First-principles data

Compound; Case; Method; Remark; Activation energy of permeation (per atom, from N2 gas) [eV]; Activation energy of diffusion [eV]
single N atom inserted into amorphous Ir45Ta55; in one cell, at the highest saddle of the easiest endless path, with nearby atoms Ta 1.93, Ir 1.97, Ta 2.16, Ta 2.22 Å away, without zero-point energy; PBEsol on rescaled r2SCAN geometries; "not checked against measurements; for H in metallic glasses such barriers are mostly above the measured ones; a learned potential made the glass"; 0.22; 3.13